First-principles data

Ca on Ga's site next to Zn on Ga's site in β-Ga2O3 (C2/m) (charge -1, spin 1/2, on the Ga site with 4 O at a mean 1.84 Å and the Ga site with 6 O at a mean 2.00 Å, about C1 symmetry) was studied in r²SCAN on HSE06 geometries, where its spin population summed over all Ca atoms equals 0.00 electrons, its spin population summed over all Ga atoms equals -0.01 electrons, its spin population summed over all O atoms equals 1.00 electrons and its spin population summed over all Zn atoms equals 0.02 electrons.